Calculations on Ba4AsO (space group Cm) with r2SCAN+rVV10 yield a stiffness matrix element C44 of 9.3 GPa, a stiffness matrix element C55 of 6.8 GPa, a stiffness matrix element C66 of 6.9 GPa, a stiffness matrix element C15 of 1.9 GPa, a stiffness matrix element C25 of -0.8 GPa and a stiffness matrix element C35 of 1.4 GPa.
With r²SCAN, we obtain for ScCoIrSi2 (space group I-4m2) a bulk modulus B0 of 184 GPa.
With r2SCAN+U, we obtain for Rb3Na2NpF9 (space group P-3m1, trigonal) a magnetization of 0.13 T.
Calculations on CaNiO(AsO4) (space group P2_12_12_1, orthorhombic) with r2SCAN+U yield a hole effective mass along a of 2.2 m0.
With r2SCAN+rVV10, we obtain for 2H-TaS2 (space group P63/mmc) a NN Ta–S separation of 2.47 Å.
Calculations on Hf3Pd2Cu (space group P4/mmm, tetragonal) with r²SCAN yield a wavelength of the dip in R(λ) of 400 nm and a reflectance at the dip of 23 %.
With r²SCAN, we obtain for Zr4CoPt (space group I422) (remark: metallic, and in good metals electrons carry most of the heat) a bulk-to-shear modulus ratio of 5.41, a speed of longitudinal sound waves of 4.19 km/s, a transverse sound velocity of 1.61 km/s, a Debye sound velocity vD of 1.83 km/s, a T_Debye of 203 K and a κ_min of 0.57 W m-1 K-1.
With r²SCAN, we obtain for Sc2Rh3Ir3B4 (space group P2/m, monoclinic) a stiffness matrix element C46 of -1.6 GPa.